crystal  symmetry  system  method  remark  result  measured
tetragonal Sc2MoGa5  No. 107  -  DFT-LDA  -  density of states N(E) averaged over approximately E_F ± 0.2 eV 0.436 states/eV per atom  -
GeSi6C  P-42m  -  DFT-LDA  -  density of states N(E) averaged over approximately E_F ± 0.2 eV 0.060 states/eV per atom  -
tetragonal CaAg2InS4  No. 121  -  DFT (PBEsol)  -  density of states N(E) averaged over approximately E_F ± 0.2 eV 0.153 states/eV per atom; modulus of rigidity (Hill average) 15.60 GPa; E_Hill 43.04 GPa; stiffness matrix element C11 127.9 GPa; stiffness matrix element C12 73.65 GPa; stiffness matrix element C13 23.28 GPa  -
trigonal TaV2SiC4  No. 156  +2% biaxial strain in the (10-10) plane, other dimensions held  hybrid DFT (HSE06)  -  density of states N(E) averaged over approximately E_F ± 0.2 eV 0.428 states/eV per atom; strain energy per atom 14.45 meV atom⁻¹; mean biaxial stress (tension positive) 9.547 GPa  -
cubic Rh3Pt  No. 221  -  WC  -  density of states N(E) averaged over approximately E_F ± 0.2 eV 1.545 states/eV per atom; mean magnitude of the group velocity on the Fermi surface 4.182 10⁵ m/s; energy difference ΔE with respect to the I4/mmm phase 3.77 meV atom⁻¹  -
Nb3Mo4Cu  I4/mmm  -  HSE12  -  density of states N(E) averaged over approximately E_F ± 0.2 eV 0.691 states/eV per atom  -
orthorhombic TaB (tantalum monoboride)  No. 63  +3% shear strain between [100] and [010]  revTPSS  -  density of states N(E) averaged over approximately E_F ± 0.2 eV 0.210 states/eV per atom; mean magnitude of the group velocity on the Fermi surface 6.597 10⁵ m/s  -
CeAg2In  Fm-3m  -  PBEsol+D3  -  density of states N(E) averaged over approximately E_F ± 0.2 eV 2.188 states/eV per atom; mean magnitude of the group velocity on the Fermi surface 1.228 10⁵ m/s; spin polarization near E_F 72.07 %; max. atomic spin moment m_s 0.548 Bohr magnetons  ordered moment = 0.97 μB (L21 type (Heusler), for Ce, 2.2 K, neutron diffraction)
tetragonal LiBaTlSb2  No. 119  -  MS2  -  density of states N(E) averaged over approximately E_F ± 0.2 eV 0.196 states/eV per atom  -
TiPtNi2  Cmcm  -  LAK  -  density of states N(E) averaged over approximately E_F ± 0.2 eV 0.281 states/eV per atom  -
tetragonal Zr2WIn  No. 123  -  DFT-LDA  -  density of states N(E) averaged over approximately E_F ± 0.2 eV 0.589 states/eV per atom; mean magnitude of the group velocity on the Fermi surface 4.136 10⁵ m/s  -
orthorhombic ZrRhPtAu  No. 47  -  SCAN+rVV10  -  density of states N(E) averaged over approximately E_F ± 0.2 eV 0.086 states/eV per atom  -
orthorhombic ScNi4Pb  No. 65  on the lattice of ScNi4Ga  BEEF-vdW  -  density of states N(E) averaged over approximately E_F ± 0.2 eV 0.773 states/eV per atom  -
orthorhombic ScWO4  No. 65  on the lattice of DyWO4  DFT (r2SCAN)  doubtful: the cells may be in different spin or electronic states, so their differences needn't come from the stated change  density of states N(E) averaged over approximately E_F ± 0.2 eV 0.545 states/eV per atom  -
rhombohedral Ta3MoO6  No. 146  -  r2SCAN+D3(BJ)  -  density of states N(E) averaged over approximately E_F ± 0.2 eV 0.531 states/eV per atom  -
rhombohedral Si5C2Ge3  No. 160  at 8 GPa  DFT (r2SCAN)  -  density of states N(E) averaged over approximately E_F ± 0.2 eV 0.130 states/eV per atom  -
hexagonal CaCu3B  No. 187  -  OFR2  -  density of states N(E) averaged over approximately E_F ± 0.2 eV 0.422 states/eV per atom  -
BaCu2Al3  P6/mmm  -  BLYP  -  density of states N(E) averaged over approximately E_F ± 0.2 eV 0.417 states/eV per atom  -
trigonal TaWSe3Te  No. 156  +4.5% shear strain between [0001] and [1-100]  HSE06+D3(BJ)  -  density of states N(E) averaged over approximately E_F ± 0.2 eV 0.426 states/eV per atom; strain energy per atom 2.687 meV atom⁻¹; τ 0.739 GPa  -
tetragonal RhCu2Zn4  No. 139  on the lattice of RhPt2Zn4  sX-LDA  -  density of states N(E) averaged over approximately E_F ± 0.2 eV 0.248 states/eV per atom  -
Ca2AgSi  Fm-3m  -  DFT (PBEsol)  -  density of states N(E) averaged over approximately E_F ± 0.2 eV 0.430 states/eV per atom; mean magnitude of the group velocity on the Fermi surface 5.315 10⁵ m/s; modulus of rigidity (Hill average) 22.03 GPa; E_Hill 57.66 GPa; stiffness matrix element C11 61.62 GPa; stiffness matrix element C12 44.54 GPa  -
orthorhombic Sn4SiGe5  No. 44  -3% biaxial strain in the (010) plane  hybrid DFT (HSE06)  -  density of states N(E) averaged over approximately E_F ± 0.2 eV 0.043 states/eV per atom; strain energy per atom 20.89 meV atom⁻¹; mean biaxial stress (tension positive) -4.054 GPa  -
tetragonal Rh (metallic rhodium)  No. 139  -  MS-B86bl  -  density of states N(E) averaged over approximately E_F ± 0.2 eV 1.357 states/eV per atom; mean magnitude of the group velocity on the Fermi surface 5.710 10⁵ m/s  -
orthorhombic TaGe  No. 63  on the lattice of HfGe  hybrid DFT (HSE06)  -  density of states N(E) averaged over approximately E_F ± 0.2 eV 0.505 states/eV per atom  -
tetragonal TaHfW4Mo2  No. 115  -  hybrid DFT (HSE06)  -  density of states N(E) averaged over approximately E_F ± 0.2 eV 0.506 states/eV per atom  -
rhombohedral V3Mo3Pd2  No. 155  -  DFT (PBEsol)  -  density of states N(E) averaged over approximately E_F ± 0.2 eV 1.383 states/eV per atom; modulus of rigidity (Hill average) 88.89 GPa; E_Hill 237.4 GPa; stiffness matrix element C11 353.4 GPa; stiffness matrix element C12 183.1 GPa; stiffness matrix element C13 190.8 GPa  -
hexagonal Mg3ZnNi2In3  No. 189  -  hybrid DFT (HSE06)  -  density of states N(E) averaged over approximately E_F ± 0.2 eV 0.189 states/eV per atom  -
Sr4AgAs  P2/m  on the lattice of Ba4AgAs  HISS  -  density of states N(E) averaged over approximately E_F ± 0.2 eV 0.551 states/eV per atom  -
HfNiBi  F-43m  -1.5% biaxial strain in the (110) plane  hybrid DFT (HSE06)  -  density of states N(E) averaged over approximately E_F ± 0.2 eV 0.431 states/eV per atom; mean magnitude of the group velocity on the Fermi surface 6.444 10⁵ m/s; strain energy per atom 4.695 meV atom⁻¹; mean biaxial stress (tension positive) -2.709 GPa  -
AlVW  P3m1  -  DFT (PBEsol)  -  density of states N(E) averaged over approximately E_F ± 0.2 eV 0.458 states/eV per atom; mean magnitude of the group velocity on the Fermi surface 3.631 10⁵ m/s; modulus of rigidity (Hill average) 90.22 GPa; E_Hill 236.3 GPa; stiffness matrix element C11 360.5 GPa; stiffness matrix element C12 156.8 GPa  -
orthorhombic Ta2SiC  No. 71  -  OFR2  -  density of states N(E) averaged over approximately E_F ± 0.2 eV 0.281 states/eV per atom; mean magnitude of the group velocity on the Fermi surface 5.306 10⁵ m/s  -
trigonal W2TaSi2C5  No. 156  -  DFT (PBEsol)  -  density of states N(E) averaged over approximately E_F ± 0.2 eV 0.312 states/eV per atom  -